{"compound": "amorphous SiO2/largely crystalline HfO2 stack with an Ba–Te oxide layer, 50% Ba and 50% Te", "method": "r²SCAN", "remark": "a learned potential made the glass", "Vth shift [V]": -1.042, "thickness gain [Å]": 3.346, "energy relative to the crystalline oxide, normalised per cation [eV]": -1.113}
{"compound": "amorphous SiO2/largely crystalline HfO2 stack with an Pm–Pb oxide layer, 75% Pm and 25% Pb", "method": "r²SCAN", "remark": "a learned potential made the glass", "Vth shift [V]": -0.621, "thickness gain [Å]": 2.725, "energy relative to the crystalline oxide, normalised per cation [eV]": -0.314}
{"compound": "amorphous SiO2/largely crystalline HfO2 stack with an La–Tl oxide layer, 75% La and 25% Tl", "method": "r²SCAN", "remark": "a learned potential made the glass", "Vth shift [V]": -0.825, "thickness gain [Å]": 2.855, "energy relative to the crystalline oxide, normalised per cation [eV]": -0.506}
{"compound": "amorphous SiO2/largely crystalline HfO2 with an oxide layer of 50% Cs and 50% Nb", "method": "r²SCAN", "remark": "a learned potential made the glass", "Vth shift [V]": -1.120, "thickness gain [Å]": 3.677, "energy relative to the crystalline oxide, normalised per cation [eV]": -1.260}
{"compound": "amorphous SiO2/largely crystalline HfO2 stack with an Ti–Ho oxide layer, 75% Ti and 25% Ho", "method": "r²SCAN", "remark": "a learned potential made the glass", "Vth shift [V]": -0.212, "thickness gain [Å]": 2.461, "energy relative to the crystalline oxide, normalised per cation [eV]": 0.074}
{"compound": "amorphous SiO2/largely crystalline HfO2 stack with an Ce–Cs oxide layer (50% Ce, 50% Cs) at a total cation areal density of 3.6×10¹⁴ cm⁻²", "method": "r²SCAN", "remark": "a learned potential made the glass; this method failed its lab check", "Vth shift [V]": -0.886, "thickness gain [Å]": 1.763, "energy relative to the crystalline oxide, normalised per cation [eV]": -0.905}
{"compound": "amorphous SiO2/largely crystalline HfO2 stack with an Y–Ge oxide layer, 75% Y and 25% Ge", "method": "r²SCAN", "remark": "a learned potential made the glass", "Vth shift [V]": -0.322, "thickness gain [Å]": 2.603, "energy relative to the crystalline oxide, normalised per cation [eV]": -0.008}
{"compound": "amorphous SiO2/largely crystalline HfO2 stack with an Lu–Mo oxide layer, 50% Lu and 50% Mo", "method": "r²SCAN", "remark": "a learned potential made the glass", "Vth shift [V]": -0.122, "thickness gain [Å]": 3.494, "energy relative to the crystalline oxide, normalised per cation [eV]": -0.100}
{"compound": "amorphous SiO2/largely crystalline HfO2 stack with an Ti–Be oxide layer, 75% Ti and 25% Be", "method": "r²SCAN", "remark": "a learned potential made the glass", "Vth shift [V]": -0.066, "thickness gain [Å]": 2.109, "energy relative to the crystalline oxide, normalised per cation [eV]": 0.239}
{"compound": "amorphous SiO2/largely crystalline HfO2 carrying 10.9×10¹⁴ cations/cm² of Zr oxide as a layer", "method": "r²SCAN", "remark": "a learned potential made the glass; this method failed its lab check", "Vth shift [V]": -0.118, "thickness gain [Å]": 3.901, "energy relative to the crystalline oxide, normalised per cation [eV]": 0.341}